Co atom inserted into amorphous GeO$_{2}$, charge state +1, averaged over the lowest-energy site in each cell
functional: r2SCAN
remark: a learned potential made the glass
atoms-in-molecules (AIM) charge on Co: 0.94 e
total magnetic moment: 2 Bohr magnetons

Si vacancy (V_Si) near the SiO$_{2}$/4H-SiC(11$\bar{2}$0) interface, in 4H-SiC, 3.8 Å from interface 1, site coordinated by 4 C
functional: TASK
remark: one site in one model; one charge is only metastable; the same calculation in HSE06 missed its lab check
defect level (-3/-4) above E$_{V}$ of 4H-SiC: 3.11 eV